Simulation summary

According to PET-MAD, harmonic (on a structure that the potential relaxed and DFT didn't), Cs2ThBr6 (Fm-3m) (at: X) has a lowest optical phonon at Γ (negative if imaginary) by a learned potential of -11 cm⁻¹, a highest phonon at Γ without the LO shift by a learned potential of 179 cm⁻¹, a lowest phonon among the waves that double the cell (negative if imaginary) by a learned potential of 5 cm⁻¹, a most imaginary phonon (negative, or 0 if there is none) by a learned potential of -11 cm⁻¹, a top of the phonon spectrum by a learned potential of 197 cm⁻¹ and a lowest phonon at X (negative if imaginary) by a learned potential of 5 cm⁻¹.
At the PET-MAD, harmonic, on a structure that the potential relaxed and DFT didn't level, AlHSe (P21/m) shows a lowest optical phonon at Γ (negative if imaginary) by a learned potential of 58 cm⁻¹, a highest phonon at Γ without the LO shift by a learned potential of 2237 cm⁻¹, a lowest phonon among the waves that double the cell (negative if imaginary) by a learned potential of 17 cm⁻¹, a most imaginary phonon (negative, or 0 if there is none) by a learned potential of 0 cm⁻¹, a top of the phonon spectrum by a learned potential of 2265 cm⁻¹ and a mean phonon frequency by a learned potential of 519 cm⁻¹.
At the PET-OMat, harmonic (on a structure that the potential relaxed and DFT didn't) level, Sr2MnAlAsO3 (P4/nmm) shows a lowest optical phonon at Γ (negative if imaginary) by a learned potential of 64 cm⁻¹, a highest phonon at Γ without the LO shift by a learned potential of 688 cm⁻¹, a lowest phonon among the waves that double the cell (negative if imaginary) by a learned potential of 34 cm⁻¹, a most imaginary phonon (negative, or 0 if there is none) by a learned potential of 0 cm⁻¹, a top of the phonon spectrum by a learned potential of 688 cm⁻¹ and a mean phonon frequency by a learned potential of 279 cm⁻¹.
According to PET-MAD, harmonic (on a structure that the potential relaxed and DFT didn't), LaBC5 (I4_1md) has a lowest optical phonon at Γ (negative if imaginary) by a learned potential of 99 cm⁻¹, a highest phonon at Γ without the LO shift by a learned potential of 1219 cm⁻¹, a lowest phonon among the waves that double the cell (negative if imaginary) by a learned potential of 45 cm⁻¹, a most imaginary phonon (negative, or 0 if there is none) by a learned potential of 0 cm⁻¹, a top of the phonon spectrum by a learned potential of 1219 cm⁻¹ and a mean phonon frequency by a learned potential of 627 cm⁻¹.